Ag3Cu2 [R-3m], substitutional Pb on the Ag site (next to 12 Ag), substituted fraction x = 1/21 by SG4 (remark: doubtful) → substitution energy E_sub 0.56 eV
HfV3O8 [Pmmm], substitutional Bi on the vanadium site (site 1 of 3), substituted fraction x = 1/9 by HSE06 hybrid DFT (remark: doubtful: it includes the strain energy of another functional's geometry) → substitution energy E_sub 6.73 eV
NbMoSi2C4 [P3m1], Ta substituting for Mo, 1 in 4 by MS-PBEl (remark: doubtful: it includes the strain energy of another functional's geometry) → substitution energy E_sub -1.13 eV
Zn6SSe5 [Pmm2], As substituting for Se (site 2 of 3), 1 in 10 by r²SCAN+SOC (remark: doubtful: it includes the strain energy of another functional's geometry) → substitution energy E_sub 2.16 eV